Simulation summary

1. Ge2IrPt (#26), (010) in-plane biaxial strain of -1.2%: r²SCAN theoretical band gap 0.0 eV
2. GeO8Ti3 (#65), (010) in-plane biaxial strain of +2.4%: GGA-PBE lattice constant a 6.664 Å, lattice constant b 6.468 Å, lattice constant c 6.058 Å, density 4.378 g/cm³, mean distance to the nearest neighbour 1.963 Å, shortest distance from Ge to its first shell of neighbours 1.924 Å
3. As2GaIn2P (#44), (100) in-plane biaxial strain of +1.5%: GGA-PBE lattice constant a 4.164 Å, lattice constant b 4.286 Å, lattice constant c 18.22 Å, density 4.904 g/cm³, mean distance to the nearest neighbour 2.570 Å, shortest distance from As to its first shell of neighbours 2.549 Å
4. MgAl2O4 (magnesium aluminate) (#160): GGA-PBEsol density 3.570 g/cm³, mean distance to the nearest neighbour 1.868 Å, lattice constant a 5.704 Å, lattice constant c 14.09 Å, shortest distance from Al to another atom 1.823 Å [expt.: MgAl2O4 (spinel): density = 3.6 g/cm³ (polycrystal, true density of electrofused product, pores excluded)]